Calculated properties

Q: What does DFT-PBEsol give for a Mn$_{Ge}$ center in scheelite-type GeO$_{4}$Zr (1 of 4 replaced)?
A: The theoretical max. energy gap near E$_{F}$ is 1.227 eV and the theoretical ε(lowest unoccupied) − ε(highest occupied) is 1.227 eV.

Q: What does TPSS give for M-type LuO$_{4}$Ta?
A: The theoretical max. energy gap near E$_{F}$ is 4.221 eV and the theoretical ε(lowest unoccupied) − ε(highest occupied) is 4.221 eV.

Q: What does DD-r²SCANH give for an Au$_{Hg}$ center in Hg$_{2}$LiS$_{4}$Tl (I$\bar{4}$2m) (1 of 8 replaced) (remark: doubtful)?
A: The theoretical max. energy gap near E$_{F}$ is 0.508 eV and the net magnetic moment of the simulation cell (spin only) is 1 Bohr magnetons.

Q: What does DFT-HSE06 give for a neutral Hg$_{S}$ center in Al$_{2}$HgS$_{4}$ (I$\bar{4}$) (35-atom supercell)?
A: The theoretical max. energy gap near E$_{F}$ is 1.756 eV, the theoretical ε(lowest unoccupied) − ε(highest occupied) is 0.790 eV, the net magnetic moment of the simulation cell (spin only) is 2 Bohr magnetons and the maximum site-projected spin moment is 0.193 Bohr magnetons.

Q: What does evGW0@r²SCAN give for Si2S3Se (Cm)?
A: The theoretical max. energy gap near E$_{F}$ is 4.868 eV and the theoretical ε(lowest unoccupied) − ε(highest occupied) is 4.868 eV.

Task: estimate the r²SCAN+D3(BJ) result for a neutral F interstitial in GaAl6P6As (R3m) (42-atom cell).
Answer: theoretical max. energy gap near E$_{F}$ 1.671 eV and theoretical ε(lowest unoccupied) − ε(highest occupied) 0.000 eV

Task: estimate the DFT-HSE06 result for a Sr$_{Ca}$ center in cubic CaO$_{3}$Si perovskite (Pm$\bar{3}$m) (12.5% Sr doping).
Answer: theoretical max. energy gap near E$_{F}$ 5.761 eV and theoretical ε(lowest unoccupied) − ε(highest occupied) 5.761 eV

Q: What does MS-B86bl give for a neutral H vacancy (site 1 of 5) in KMgH9C2O10 (P-1) (46-atom cell)?
A: The theoretical max. energy gap near E$_{F}$ is 4.751 eV and the theoretical ε(lowest unoccupied) − ε(highest occupied) is 0.961 eV.

Q: What does AM05 give for a neutral S$_{Ge}$ center in AgGeRhS$_{4}$ (Imma) (28-atom supercell)?
A: The theoretical max. energy gap near E$_{F}$ is 0.376 eV and the theoretical ε(lowest unoccupied) − ε(highest occupied) is 0.376 eV.

Task: estimate the DFT-HSE06 result for CoAsS (P213).
Answer: theoretical max. energy gap near E$_{F}$ 1.739 eV and theoretical ε(lowest unoccupied) − ε(highest occupied) 1.739 eV
Experimentally, CoAsS (cobaltite, Pca21) has a band gap of 0.6 eV (298 K).

Task: estimate the r²SCAN+D3(BJ)-ATM result for CuLa$_{3}$S$_{7}$Sn (P6$_{3}$).
Answer: theoretical max. energy gap near E$_{F}$ 2.112 eV and theoretical ε(lowest unoccupied) − ε(highest occupied) 2.112 eV

Q: What does DFT-r2SCAN give for Fe substituting for Mn in KMnF3 (I4/mcm) (1 in 8) (remark: doubtful: the run may have ended in a false, metastable or unconverged electronic or spin state)?
A: The theoretical max. energy gap near E$_{F}$ is 2.055 eV and the theoretical ε(lowest unoccupied) − ε(highest occupied) is 0.000 eV.

Task: estimate the CAM-B3LYP result for ordered Sr$_{0.5}$Ca$_{0.5}$HfO$_{3}$ (Imm2).
Answer: theoretical max. energy gap near E$_{F}$ 8.935 eV and theoretical ε(lowest unoccupied) − ε(highest occupied) 8.935 eV

Task: estimate the DD-RSH-CAM result for OZn (P3m1).
Answer: theoretical max. energy gap near E$_{F}$ 3.821 eV and theoretical ε(lowest unoccupied) − ε(highest occupied) 3.821 eV
When OZn (P63mc) is measured, the band gap is 3.4 eV (0 K).

Q: What does DFT-HSE06 give for a neutral V$_{Al}$ center (site 2 of 6) in Al$_{6}$AsNP$_{4}$ (Pm) (24-atom supercell)?
A: The theoretical max. energy gap near E$_{F}$ is 0.519 eV and the theoretical ε(lowest unoccupied) − ε(highest occupied) is 0.000 eV.

Task: estimate the DFT-HSE06 result for Hf2TiSiO8 (I-4m2).
Answer: theoretical max. energy gap near E$_{F}$ 5.487 eV and theoretical ε(lowest unoccupied) − ε(highest occupied) 5.487 eV

Q: What does r²SCANh give for a S$_{O}$ center in O$_{3}$SbTl (R$\bar{3}$) (1 of 18 replaced)?
A: The theoretical max. energy gap near E$_{F}$ is 3.662 eV and the theoretical ε(lowest unoccupied) − ε(highest occupied) is 3.662 eV.

Task: estimate the DFT-HSE06 result for RaZnPF (P4/nmm).
Answer: theoretical max. energy gap near E$_{F}$ 1.110 eV and theoretical ε(lowest unoccupied) − ε(highest occupied) 1.110 eV

Task: estimate the DFT (LDA) result for a neutral Nb$_{Hf}$ center in AlHfNbO$_{6}$ (P4$_{2}$nm) (36-atom supercell).
Answer: theoretical max. energy gap near E$_{F}$ 1.731 eV and theoretical ε(lowest unoccupied) − ε(highest occupied) 0.061 eV

Q: What does r²SCAN+D3(BJ) give for a neutral V$_{O}$ center (site 4 of 4) in Na$_{4}$O$_{4}$Ti (P$\bar{1}$) (36-atom supercell)?
A: The theoretical max. energy gap near E$_{F}$ is 2.486 eV and the theoretical ε(lowest unoccupied) − ε(highest occupied) is 1.567 eV.

Task: estimate the DFT-HSE06 result for Pb$_{5}$SeSn$_{3}$Te$_{7}$ (R3m).
Answer: theoretical max. energy gap near E$_{F}$ 0.762 eV and theoretical ε(lowest unoccupied) − ε(highest occupied) 0.762 eV

Q: What does HSE06+D3(BJ) give for Re2S3Te (P-1)?
A: The theoretical max. energy gap near E$_{F}$ is 1.498 eV and the theoretical ε(lowest unoccupied) − ε(highest occupied) is 1.498 eV.

Q: What does DFT-HSE06 give for an As$_{Te}$ center in CaGeTe$_{2}$ (R$\bar{3}$m) (1 of 14 replaced)?
A: The theoretical max. energy gap near E$_{F}$ is 1.984 eV and the theoretical ε(lowest unoccupied) − ε(highest occupied) is 0.000 eV.

Task: estimate the r²SCAN+D3(BJ)-ATM result for a Hg$_{Ga}$ center in Al$_{5}$GaSb$_{6}$ (R3) (1 of 4 replaced).
Answer: theoretical max. energy gap near E$_{F}$ 1.091 eV and theoretical ε(lowest unoccupied) − ε(highest occupied) 0.000 eV